Computed values

compound, symmetry, case, method, Debye temperature derived from elastic moduli [K]
WVB4, Pmmm, -, HSE06, 769.9
In2Ga3P5, Imm2, -, MACE-MPA-0 (machine-learned potential), 341.3
Ta6S, P-1, -, r2SCAN, 297.8
MoVNb2, P4/mmm, -, PBEsol, 302.5
ordered InP0.875As0.125, Fmm2, -, MACE-MPA-0+D3(BJ) (machine-learned potential), 268.2
In6P4SbAs, C222, -, PET-OMAD-S (machine-learned potential), 249.5
AlHf3N, Cmcm, -, PBEsol, 388.1
KLaIn2Cl6, R3, -, PBEsol, 109.4
ZrPd2O6, P-31m, -, LDA, 550.6
Ta5Zr3N6, C2/m, -, PBEsol, 472.0
Na3NpO4, Fmmm, -, PBEsol, 391.6
Zr3Pt4As4, I-42m, -, PBEsol, 252.4
CaB2Se4, Cccm, cell parameters taken from CaB2S4, r2SCAN, 381.3
CdCu2SiTe4, Aem2, -, PBEsol, 191.2
Ti2NiTe4, C2/m, -, PBEsol, 284.6
NpS, Fm-3m, -, PBEsol, 269.5